PBEsol predicts that B4Al4P6SbAs (space group Imm2) has a B2Al2P3As–B2Al2P3Sb mixing energy (Amm2 endmembers as reference) of 3.117 meV per atom.